r2SCAN+rVV10 predicts that thorium oxydifluoride (P-3c1) has a ΔE$_{f}$ of -4.41 eV atom⁻¹. In the lab, ThOF2 (phase not stated) shows a formation enthalpy of -1665.2 kJ/mol (298 K).
r²SCAN gives NdTiSbO$_{6}$ (P-1) a ΔE$_{f}$ of -2.81 eV atom⁻¹.
r²SCAN gives Ti$_{2}$AlB$_{6}$ (C2/m) a ΔE$_{f}$ of -0.74 eV atom⁻¹.
r²SCAN predicts that CaZnS$_{2}$ (Pna2$_{1}$) has a ΔE$_{f}$ of -1.58 eV atom⁻¹.
r2SCANh gives TlLa15In15IrO48 (P1) a ΔE$_{f}$ of -2.68 eV atom⁻¹.
r²SCAN predicts that Hf$_{6}$Cd$_{4}$Tl$_{2}$N$_{3}$ (C2/m) has a ΔE$_{f}$ of -0.79 eV atom⁻¹.
r2SCAN+rVV10 gives InAl$_{2}$Sb$_{3}$ (Cmc2$_{1}$) a ΔE$_{f}$ of -0.22 eV atom⁻¹.
r²SCAN gives Sc4ZrN4 (C2/m) a ΔE$_{f}$ of -1.92 eV atom⁻¹.
HSE gives CuGaTeS (Cc) a ΔE$_{f}$ of -0.54 eV atom⁻¹.
r²SCAN gives TiW4C5 (P-6m2) a ΔE$_{f}$ of -0.35 eV atom⁻¹.
r2SCAN+rVV10 predicts that HgSn$_{11}$(C$_{2}$O$_{4}$)$_{12}$ (C2) has a ΔE$_{f}$ of -1.23 eV atom⁻¹.
r²SCAN gives Sc5Hg2B8 (P-3m1) a ΔE$_{f}$ of -0.76 eV atom⁻¹.
r2SCAN+rVV10 gives Li$_{3}$As$_{4}$O$_{12}$ (P-1) a ΔE$_{f}$ of -1.56 eV atom⁻¹.
r²SCAN predicts that LiZnAsO$_{4}$ (Pnma) has a ΔE$_{f}$ of -1.73 eV atom⁻¹.
r2SCAN+rVV10 gives CaHf$_{3}$N$_{4}$ (Pmmm) a ΔE$_{f}$ of -1.93 eV atom⁻¹.
r2SCAN+rVV10 predicts that ScRu2Sb (Fm-3m) has a ΔE$_{f}$ of -0.67 eV atom⁻¹.